Simulation summary

Compound	Space group	System	Theory	Atomic spin population (Voronoi partitioning) [electrons]	s-orbital spin population in the atom's PAW sphere [electrons]	p-orbital spin population in the atom's PAW sphere [electrons]	N_d↑ − N_d↓ in the atom's PAW sphere [electrons]
wurtzite GaN	P63mc	Fe on Ga's site next to Li on Ga's site, charge -2, spin 5/2, about Cs symmetry, nucleus: Fe with 4 N at 1.88 to 2.02 Å, part of the defect and with the most spin	HSE06	4.107	0.020	0.088	3.909